Calculated properties

P-4m2 InGaP2(112) [zincblende (110)] on I-42d ZnSiAs2(110), fit 3; r2SCAN+rVV10; work of separation (WoS): 1.82 J/m2; d_min across the interface: 2.27 angstrom; interfacial dipole shift: -0.12 eV
In2S3 (001) on Cs2S (100); r2SCAN+rVV10; work of interfacial separation: 0.50 J/m2; minimum atom–atom distance between film and substrate: 2.43 angstrom; interface dipole potential step ΔV: 2.02 eV